DFT results

| Formula | Space group | System | Functional | Remark | Result |
|---|---|---|---|---|---|
| rhombohedral cadmium mercury oxide Cd$_2$HgO$_3$ | R$\bar{3}$m | (11$\bar{2}$0)-oriented surface, thickness t = 3.4 Å | DFT (r2SCAN) | - | ionization potential 5.65 eV |
| CuAlTe2 | I-42d | Li substituting for Cu, 1 in 8 | SOGGA | - | substitution energy -1.34 eV |
| triclinic Ga$_4$Al$_4$AsSb$_7$ | P1 | neutral antisite As on the Ga sublattice (As$_{\mathrm{Ga}}$) (site 1 of 4), 32-atom supercell | DFT (r2SCAN) | - | mean outward shift of the defect site's first shell of neighbours 0.116 Å; largest shift of a host atom 0.179 Å |
| cubic cesium lutetium silver fluoride Cs$_2$LuAgF$_6$ | Fm$\bar{3}$m | (110)-oriented surface, thickness t = 6.4 Å | N12-SX | - | electron affinity 2.62 eV |
| rhombohedral tantalum niobium molybdenum sulfide Ta$_3$NbMoS$_{10}$ | R3m | neutral S vacancy (V$_{\mathrm{S}}$) (site 4 of 10), 45-atom supercell | HSE06+D3(BJ) | - | density of states within about 0.4 eV of the Fermi level 0.395 states/eV per atom |
| rhombohedral ruthenium thallium fluoride RuTlF$_6$ | R$\bar{3}$m | (11$\bar{2}$0)-oriented surface, thickness t = 7.7 Å | SCAN+rVV10 | - | largest spin moment on one atom 2.143 μB |
| monoclinic zirconium iron silicide Zr$_3$FeSi$_3$ | C2/m | Mn at the Fe position (Mn$_{\mathrm{Fe}}$), 1 of 6 replaced | PET-OMat-S (machine-learned potential) | - | substitution energy 0.24 eV |
| monoclinic Mg$_4$Zn$_4$S$_7$Se | Pm | neutral Zn vacancy (V$_{\mathrm{Zn}}$) (site 4 of 4), 32-atom supercell, elemental reference states | DFT-PBEsol | doubtful | formation energy 4.13 eV |
| hexagonal sodium selenide NaSe | P6$_3$/mmc | (11$\bar{2}$0)-oriented surface, thickness t = 9.3 Å | HISS | - | electron affinity 2.92 eV |
| tetragonal Y5AuTe4 | I4/m | (001) facet, 12.1 Å film | DFT-PBEsol | - | work function 3.27 eV |
| trigonal In$_2$Al$_4$As$_5$Sb | P3m1 | Sn at the Al position (Sn$_{\mathrm{Al}}$) (site 2 of 4), 1 of 16 replaced | vdW-DF-cx | doubtful: it includes the strain energy of another functional's geometry | substitution energy 1.25 eV |
| Cd3ZnS2Se2 | P3m1 | Bi substituting for Se (next to 4 Cd), 1 in 8 | BLYP | doubtful: the moment doesn't fit the electron count, so bands are partly filled on this k-mesh | net spin moment of the cell 0.619 μB; largest spin moment on one atom 0.290 μB |
| trigonal ordered HgS$_{0.75}$Se$_{0.25}$ | P3m1 | Cl at the Se position (Cl$_{\mathrm{Se}}$) (site 2 of 2), 1 of 6 replaced | DFT-PBEsol | doubtful | substitution energy -0.35 eV |
| Ge8SnSe7 | P1 | far pair | rVV10 | doubtful | interaction energy of the pair (negative for attraction) -0.146 eV |
| monoclinic Mg-Au-Zn compound Mg$_3$Au$_2$Zn$_4$ | C2/m | (010)-oriented surface, thickness t = 4.3 Å | hybrid DFT (HSE06) | - | density of states within about 0.2 eV of the Fermi level 0.374 states/eV per atom |
| monoclinic Bi$_6$Se$_2$S$_4$Te$_3$ | Cm | - | vdW-DF2 | - | computed band gap 0.71 eV |
| trigonal lutetium copper zinc arsenide LuCuZnAs$_2$ | P3m1 | - | DFT (r2SCAN) | - | lattice constant a 4.053 Å; lattice constant c 6.645 Å; density 7.968 g/cm³; mean distance to the nearest neighbour 2.540 Å; shortest distance between two atoms 2.463 Å |
| anti-CdCl2-type Cs$_2$O | - | (11$\bar{2}$0)-oriented surface, thickness t = 6.2 Å | DFT (r2SCAN) | - | mean distance to the nearest neighbour 2.659 Å; distance between the film's outermost nuclei 4.408 Å; shortest distance between two atoms 2.578 Å |
| monoclinic TaNb$_4$Se$_2$S$_2$ | C2/m | - | BEEF-vdW | - | density of states within about 0.2 eV of the Fermi level 0.525 states/eV per atom |
| UWC2 | Pnma | - | PET-OMat-S (machine-learned potential) | - | volume 12.6 Å³/atom |
| tetragonal Ti$_3$CN$_2$ | P4/nmm | - | DFT-PBEsol | - | density of states within about 0.4 eV of the Fermi level 0.331 states/eV per atom |
| cubic Mg-Y-Pd-Ag compound MgYPdAg | F$\bar{4}$3m | (110)-oriented surface, thickness t = 21.6 Å | DFT (r2SCAN) | - | density of states within about 0.2 eV of the Fermi level 0.640 states/eV per atom |
| orthorhombic Mn-Fe-Co-Ni compound MnFeCo$_3$Ni$_3$ | Pmmm | Cr at the Mn position (Cr$_{\mathrm{Mn}}$), 1 of 4 replaced | DFT-PBEsol | doubtful | density of states within about 0.4 eV of the Fermi level 1.163 states/eV per atom; spin polarisation near the Fermi level -7.42 %; net spin moment of the cell 37.39 μB; largest spin moment on one atom 2.744 μB |
| triclinic TeSeF | P$\bar{1}$ | - | HSE06+D3(BJ) | - | formation energy -0.73 eV/atom |
| rhombohedral MgZn$_3$S$_2$Se$_2$ | R3m | - | PBE0 | - | computed widest gap near the Fermi level 3.330 eV; computed gap between filled and empty levels 3.330 eV |
| trigonal Pt-Ni-Al compound PtNiAl$_3$ | P3m1 | (11$\bar{2}$0)-oriented surface, thickness t = 4.1 Å | DFT-PBEsol | - | work function 4.70 eV |
| AgCuAsO4 | I-4 | Pt substituting for Ag, 1 in 4 | r2SCAN+rVV10 | - | computed gap between filled and empty levels 0.000 eV |
| InGa6AlP8 | P1 | neutral Ga vacancy (site 4 of 6), 32-atom cell, from the pure elements | DFT-PBEsol | - | formation energy 2.76 eV |
| Cu3V2O8 | P21/c | Si substituting for V, 1 in 4 | hybrid DFT (HSE06) | not the ground state | computed gap between filled and empty levels 1.655 eV; net spin moment of the cell 5 μB; largest spin moment on one atom 0.775 μB |
| rhombohedral ordered AlP$_{0.25}$As$_{0.75}$ | R3m | neutral antisite P on the As sublattice (P$_{\mathrm{As}}$) (site 1 of 3), 32-atom supercell, elemental reference states | DFT-PBEsol | - | formation energy -0.26 eV |
| rhombohedral Sc-Ir-Cu-Zn compound Sc$_4$IrCu$_2$Zn | R$\bar{3}$m | - | DFT (LDA) | - | density of states within about 0.4 eV of the Fermi level 0.712 states/eV per atom |
| tetragonal Pb$_4$SnSe$_2$Te$_3$ | I4mm | (100)-oriented surface, thickness t = 6.7 Å | hybrid DFT (HSE06) | - | computed smallest direct gap 0.953 eV |